[DFT-r2SCAN] AgIn2 (Fm-3m, #225), neutral In-on-Ag antisite defect, 24-atom simulation cell: mean outward displacement of first-shell atoms from the defect site = 0.118 Å, greatest distance moved by any host atom = 0.118 Å
[DFT-r2SCAN] HgGeF6 (R-3), neutral Ge-on-Hg antisite, 32-atom cell: mean outward displacement of first-shell atoms from the defect site = -0.062 Å, greatest distance moved by any host atom = 0.087 Å
[DFT-r2SCAN] Al8N7P (Cm), neutral N vacancy (site 1 of 7), 32-atom cell: mean outward displacement of first-shell atoms from the defect site = -0.014 Å, greatest distance moved by any host atom = 0.128 Å
[DFT-r2SCAN] Mg2Zn3S2Te3 (Cm, #8), neutral Te vacancy (site 2 of 3), 30-atom simulation cell: mean outward displacement of first-shell atoms from the defect site = -0.325 Å, greatest distance moved by any host atom = 0.550 Å
[DFT-r2SCAN] La2Pt3NiSi4 (P-4m2, #115), neutral Pt-on-La antisite defect, 30-atom simulation cell: mean outward displacement of first-shell atoms from the defect site = -0.018 Å, greatest distance moved by any host atom = 0.228 Å
[DFT-r2SCAN] LaNi3Cu2 (P6/mmm, #191), neutral La vacancy, 36-atom simulation cell: mean outward displacement of first-shell atoms from the defect site = -0.044 Å, greatest distance moved by any host atom = 0.442 Å
[DFT-r2SCAN] Mg3Sc3Rh2 (P-62m, #189), neutral Sc vacancy, 24-atom simulation cell: mean outward displacement of first-shell atoms from the defect site = -0.029 Å, greatest distance moved by any host atom = 0.245 Å
[DFT-r2SCAN] Ba2Bi (I4/mmm, #139), neutral Bi vacancy, 30-atom simulation cell: mean outward displacement of first-shell atoms from the defect site = 0.099 Å, greatest distance moved by any host atom = 0.152 Å
[DFT-r2SCAN] Na2CdSnCl6 (R3, #146), neutral Sn-on-Na antisite defect (site 2 of 2), 30-atom simulation cell (remark: doubtful: the cell may not be fully relaxed): mean outward displacement of first-shell atoms from the defect site = 0.017 Å, greatest distance moved by any host atom = 0.356 Å
[DFT-r2SCAN] Mo2RuAl5 (P4/mmm), neutral Al-on-Mo antisite (next to 12 Al), 32-atom cell: mean outward displacement of first-shell atoms from the defect site = 0.019 Å, greatest distance moved by any host atom = 0.087 Å
[DFT-r2SCAN] CsMgTlF4 (I4mm, #107), neutral F vacancy (2-fold site), 35-atom simulation cell: mean outward displacement of first-shell atoms from the defect site = 0.201 Å, greatest distance moved by any host atom = 0.201 Å
[DFT-r2SCAN] CaFeB (P4/nmm), neutral Ca vacancy, 24-atom cell: mean outward displacement of first-shell atoms from the defect site = 0.002 Å, greatest distance moved by any host atom = 0.043 Å
[DFT-r2SCAN] Ti6Al2N (P-3m1, #164), neutral Ti-on-Al antisite defect, 27-atom simulation cell: mean outward displacement of first-shell atoms from the defect site = 0.001 Å, greatest distance moved by any host atom = 0.032 Å
[DFT-r2SCAN] MgCdZn8Te10 (P1, #1), neutral Te vacancy (site 6 of 10), 40-atom simulation cell: mean outward displacement of first-shell atoms from the defect site = -0.092 Å, greatest distance moved by any host atom = 1.105 Å
[DFT-r2SCAN] Rh2InSi (P4/mmm, #123), neutral Rh vacancy, 32-atom simulation cell: mean outward displacement of first-shell atoms from the defect site = -0.050 Å, greatest distance moved by any host atom = 0.140 Å
[DFT-r2SCAN] Nb2WMo (F-43m), neutral Nb vacancy (next to 4 Mo and 4 Nb), 32-atom cell: mean outward displacement of first-shell atoms from the defect site = -0.075 Å, greatest distance moved by any host atom = 0.126 Å
[DFT-r2SCAN] YSc4N5 (C2/m), neutral Sc vacancy (site 2 of 2), 30-atom cell: mean outward displacement of first-shell atoms from the defect site = 0.173 Å, greatest distance moved by any host atom = 0.211 Å
[DFT-r2SCAN] Hf5TiC2N4 (P-3m1, #164), neutral Hf vacancy (site 1 of 3), 36-atom simulation cell: mean outward displacement of first-shell atoms from the defect site = 0.116 Å, greatest distance moved by any host atom = 0.143 Å
[DFT-PBEsol] PdZrF6 (R-3), neutral Pd vacancy, 32-atom cell: mean outward displacement of first-shell atoms from the defect site = 0.201 Å, greatest distance moved by any host atom = 0.644 Å
[DFT-r2SCAN] Sc3Ti5N8 (R-3m), neutral Ti-on-Sc antisite, 32-atom cell: mean outward displacement of first-shell atoms from the defect site = -0.045 Å, greatest distance moved by any host atom = 0.046 Å
[DFT-PBEsol] CrTiTaC3 (Cm, #8), neutral Ta vacancy (site 2 of 2), 24-atom simulation cell: mean outward displacement of first-shell atoms from the defect site = -0.016 Å, greatest distance moved by any host atom = 0.341 Å
[r²SCAN+D3(BJ)] In4Se3S (P-3m1, #164), neutral Se vacancy (site 2 of 3), 48-atom simulation cell: mean outward displacement of first-shell atoms from the defect site = -0.391 Å, greatest distance moved by any host atom = 0.392 Å
[DFT-r2SCAN] CaZnAsH (R-3m, #166), neutral H vacancy, 56-atom simulation cell: mean outward displacement of first-shell atoms from the defect site = -0.085 Å, greatest distance moved by any host atom = 0.085 Å
[DFT-HSE06] MgHg2STe2 (Cm), neutral Hg vacancy (next to 2 S and 2 Te), 36-atom cell: mean outward displacement of first-shell atoms from the defect site = -0.335 Å, greatest distance moved by any host atom = 1.017 Å
[r²SCAN+D3(BJ)] NbMo3S7Se (Cm, #8), neutral S vacancy (site 2 of 7), 24-atom simulation cell: mean outward displacement of first-shell atoms from the defect site = -0.019 Å, greatest distance moved by any host atom = 0.056 Å
[DFT-r2SCAN] Ba3Fe2InO9 (P-3m1), neutral Fe vacancy, 30-atom cell: mean outward displacement of first-shell atoms from the defect site = 0.244 Å, greatest distance moved by any host atom = 0.292 Å
[DFT-r2SCAN] TiTa2Mo3 (P4/mmm, #123), neutral Ti vacancy, 24-atom simulation cell: mean outward displacement of first-shell atoms from the defect site = -0.058 Å, greatest distance moved by any host atom = 0.059 Å
[DFT-PBEsol] Fe2Pt4Ni5 (C2/m, #12), neutral Pt vacancy (next to 1 Fe, 7 Ni and 4 Pt), 33-atom simulation cell: mean outward displacement of first-shell atoms from the defect site = -0.053 Å, greatest distance moved by any host atom = 0.136 Å
[DFT-r2SCAN] In2AlPAs2 (P3m1, #156), neutral In-on-As antisite defect (site 2 of 4), 48-atom simulation cell: mean outward displacement of first-shell atoms from the defect site = 0.152 Å, greatest distance moved by any host atom = 0.196 Å
[DFT-r2SCAN] rhombohedral LaCuO3, neutral La-on-Cu antisite defect, 40-atom simulation cell: mean outward displacement of first-shell atoms from the defect site = 0.245 Å, greatest distance moved by any host atom = 0.328 Å
[DFT-PBEsol] SrCuTaS4 (P21/m), neutral Cu-on-Ta antisite, 28-atom cell: mean outward displacement of first-shell atoms from the defect site = -0.097 Å, greatest distance moved by any host atom = 0.238 Å
[DFT-r2SCAN] Ag15In4Bi (P4/mmm, #123), neutral In vacancy (site 2 of 2), 40-atom simulation cell: mean outward displacement of first-shell atoms from the defect site = -0.060 Å, greatest distance moved by any host atom = 0.114 Å